formula & system & functional & remark & energy of reactive adsorption from the gas phase, negative for exothermic adsorption [eV] \\
\hline
HfCp2Me2 adsorbed on dried amorphous SiO2, with strained, exposed Si and 1.4 free OH per nm² & coverage 0.69 per nm², reacted: split into HfC11H13 (on O) and CH3 (on Si), 1 Hf-C bond opened & HSE06-D3//r2SCAN+rVV10 & the same calculation in r2SCAN+rVV10 missed its lab check; one small patch, and a learned potential made the glass; the surface is metastable, as it has a lower form; other products may be lower & -4.35 \\
acetylacetone (enol) adsorbed on TiN(111), with a full layer of O in the places of the next N & coverage 1.08 per nm², reacted: split into C5H7O2 (on Ti) and H (on O), 1 O-H bond opened & r2SCAN+rVV10 & not checked against measurements; an idealized termination; other products may be lower & -1.61 \\
AlMe2Cl adsorbed on bare Si(111), with adatoms and rest atoms (2×2) & coverage 0.65 per nm², reacted: split into AlCH3Cl (on Si) and CH3 (on Si), 1 Al-C bond opened & r2SCAN+rVV10 & this method missed its lab check; counts from the monomer, though the vapour can be largely dimers; other products may be lower & -2.63 \\
F2 adsorbed on β-Si3N4(0001) with 6.0 F and 6.0 NH per nm² & coverage 0.67 per nm², reacted: split into F (on N) and F (on Si), 1 F-F bond opened & ωB97M-V//r2SCAN+rVV10 & not checked against measurements; other products may be lower & -2.31 \\
HfCl$_{4}$ on pristine cubic (bixbyite) Y$_{2}$O$_{3}$(111) & coverage 0.52 per nm², reacted: split into HfCl3 (on O and Y) and Cl (on Y), 1 Hf-Cl bond opened & RPBE-D3//r2SCAN+rVV10 & not checked against measurements; other products may be lower & -4.44 \\
SiHMe3 adsorbed on bare Ti(0001) & coverage 0.84 per nm², reacted: split into SiC3H9 (on Ti) and H (on Ti), 1 Si-H bond opened & rev-vdW-DF2 & the same calculation in r2SCAN+rVV10 missed its lab check; the program warned about an electronic state; other products may be lower & -2.31 \\
Ir(111) with adsorbed Cl$_{2}$ and no other surface species or termination layer & coverage 0.98 per nm², reacted: split into 2 × Cl (on Ir), 1 Cl-Cl bond opened & vdW-DF2 & the same calculation in r2SCAN+rVV10 missed its lab check & -2.79 \\
(3-aminopropyl)triethoxysilane adsorbed on Ru(0001), with a full layer of H in fcc hollows & coverage 0.63 per nm², reacted: SiC9H24NO3 (with H from the surface, unbound) & rev-vdW-DF2 & not checked against measurements; other products may be lower & -1.30 \\
Mo(110) with adsorbed SiBr$_{4}$ and no other surface species or termination layer & coverage 0.89 per nm², reacted: split into SiBr (on Mo) and 3 × Br (on Mo), 3 Br-Si bonds opened & r2SCAN+rVV10 & this method missed its lab check & -7.27 \\
SiMe3Cl adsorbed on bare amorphous InGaZnO4 & coverage 0.86 per nm², reacted: split into SiC3H9 (on O) and Cl (on Zn), 1 Si-Cl bond opened & RPBE-D3//r2SCAN+rVV10 & not checked against measurements; one small patch, and a learned potential made the glass; other products may be lower & -2.27 \\
SiMe3(NEt2) adsorbed on bare monoclinic WO3(001) & coverage 0.92 per nm², reacted: its Si on 1 O, rearranged, and in the adsorbate 1 Si-C bond opened and 1 C-N bond formed & RPBE-D3//r2SCAN+rVV10 & not checked against measurements; electrons probably enter the slab's conduction band, so it's sensitive to the cell and method; other products may be lower & -1.95 \\
SiCl$_{4}$ adsorbed on AlN(10$\bar{1}$0) with one OH on each top Al and one H on each top N & coverage 1.08 per nm², reacted: split into SiCl3 (on O) and Cl (unbound), 1 Si-Cl bond opened & ωB97M-V//r2SCAN+rVV10 & not checked against measurements; the surface is metastable, as it has a lower form; other products may be lower & -1.49 \\